Simulation summary

MgZrMo3O12 in Pna21 by DFT (r2SCAN) -> hole eff. mass (c direction) 6.3 mₑ, effective hole mass parallel to a 12 mₑ, hole mass along the b-axis 28 mₑ
La-Mg-Al compound La$_{3}$Mg$_{2}$Al$_{7}$ in R-3m, rhombohedral by DFT (r2SCAN) -> g(E$_{F}$) 0.37 per eV per atom
BaYSn2 in P4/mmm by DFT (r2SCAN) -> Drude plasma energy ħΩ_p 3.36 eV, root mean square (RMS) electron velocity on the Fermi surface 5.41 ×10⁵ m/s, figure of merit ρ$_{0λ}$ 27.5 ×10⁻¹⁶ Ω m², min. plasma freq. 3.11 eV, maximum plasma frequency 3.49 eV, ρλ product along the best axis 27.3 ×10⁻¹⁶ Ω m²
rubidium thallium aluminum bromide (RbTlAl$_{2}$Br$_{8}$) in R-3, rhombohedral by r2SCAN shifted to the HSE06 gap+SOC -> direct optical absorption onset E$_{onset}$ at 1 μm⁻¹ 4.82 eV, calculated E$_{onset}$ − E$_{g}$ 0.14 eV, direct optical absorption onset E$_{onset}$ at 10 μm⁻¹ 4.84 eV, absorption coefficient at 589 nm from direct transitions 0.00 per μm, ideal solar cell efficiency for a 0.5 μm thick absorber with direct absorption only 0.0 %
barium calcium germanide (BaCa$_{2}$Ge$_{2}$) in P2$_{1}$/m, monoclinic by DFT (r2SCAN) -> g(E$_{F}$) 0.26 per eV per atom
lead tin selenide (Pb$_{4}$SnSe$_{5}$) in R-3m, rhombohedral by r2SCAN+rVV10 -> tin electric field gradient (V$_{zz}$) 0.29 ×10²¹ V/m², η$_{Q}$(Sn) 0.00
Mg-Pt-Zn compound Mg$_{4}$Pt$_{3}$Zn in I4/mmm, tetragonal by DFT (r2SCAN) -> number of 5d electrons per platinum atom in filled states 9.4, DOS-weighted average of E − E$_{F}$ over occupied Pt 5d states -3.41 eV, number of 3d electrons per zinc atom in filled states 10, DOS-weighted average of E − E$_{F}$ over occupied Zn 3d states -7.73 eV
Ca-Pt-Sn compound Ca$_{4}$PtSn$_{3}$ in Pmm2, orthorhombic by DFT (r2SCAN) -> Drude plasma energy ħΩ_p 3.07 eV, root mean square (RMS) electron velocity on the Fermi surface 4.30 ×10⁵ m/s, figure of merit ρ$_{0λ}$ 25.2 ×10⁻¹⁶ Ω m², min. plasma freq. 1.49 eV, maximum plasma frequency 4.14 eV, ρλ product along the best axis 15.2 ×10⁻¹⁶ Ω m²
Pr$_{5}$Si$_{2}$O$_{8}$(SeO$_{3}$)$_{3}$F in P-1, triclinic by DFT (r2SCAN) -> m$_{e}$* 5.30 mₑ
cesium gold sulfide (CsAuS$_{2}$) in P4/mbm, tetragonal by r2SCAN+rVV10 -> shortest Au–S bond length 2.37 Å, shortest Cs–S bond length 3.57 Å
Li$_{2}$Al$_{2}$SeS$_{3}$ in C2, monoclinic by DFT (r2SCAN) -> electron DOS mass m$_{de}$ 0.43 mₑ, N$_{c}$ at 300 K 7e+18 per cm³, splitting between the lowest and second-lowest conduction bands 0.68 eV, effective mass of holes 2.0 mₑ, m*$_{DOS}$,h 5.4 mₑ, 300 K effective density of valence-band states N$_{V}$ 3.1e+20 per cm³
Ti-Nb-Pd compound TiNbPd$_{6}$ in P4/mmm, tetragonal by DFT (r2SCAN) -> g(E$_{F}$) 0.77 per eV per atom